Computed values

formula & space group & functional & result \\
\hline
Fe5Pt4Au & P4/mmm & r2SCAN & N(EF) 0.63 per eV per atom \\
NaAg2SeCl8 & P2/m & r²SCAN+rVV10 & hole effective mass along a direction 3° from [101] 0.95 mₑ; hole effective mass along the b axis 3.7 mₑ; hole effective mass along a direction 6° from [10−1] 24 mₑ \\